First-principles data

[DFT-PBE] Mg1 O3 Zn2 (space group P3m1), copper incorporated on the magnesium sublattice (CuMg) (site 2 of 2), sublattice concentration 1/6: ΔE_sub = 5.0 eV
[DFT-r2SCAN] Si6CGe5 (space group Cm) (remark: doubtful: it includes the strain energy of another functional's geometry): ΔHf = 0.2 eV/atom
[r2SCAN+D3(BJ)] Mo2 S8 Ti1 W1 (space group P-6m2), neutral argon interstitial (Ar_i), 36-atom simulation cell: density of states within about 0.4 eV of the Fermi energy = 0.157 states/eV per atom
[DFT-PBEsol] NiPt (space group P-6m2): cell volume per atom = 13 Å3/atom
[DFT (LDA)] CsKCd2Cl6 (space group Fm-3m) (remark: doubtful: it includes the strain energy of another functional's geometry): ΔHf = -1.6 eV/atom
[EAM (force field)] Pt (platinum): polycrystalline longitudinal sound velocity = 4.110 km/s, vt (polycrystal) = 1.699 km/s, elastic-constant Debye temperature TD = 231.8 K; vs expt.: longitudinal speed of sound = 4.15 km/s, transverse speed of sound = 1.73 km/s (293 K), Debye temperature = 225 K (fcc, 298 K)
[DFT-PBEsol] Cd1 Pb1 Te2(10-10) surface (space group R-3m), 6.5 Å thick layer (remark: doubtful: it includes the strain energy of another functional's geometry): surface energy γ = 0.3 J m-2
[DFT-PBE] Al1 As1 Ga1 Sb1 (space group R3m), neutral aluminum monovacancy (VAl), (0001) biaxial strain ε = +0.8% (indexed on the ordered crystal's axes), 28 atoms per cell, elemental reference states (remark: doubtful): energy of formation = 2.9 eV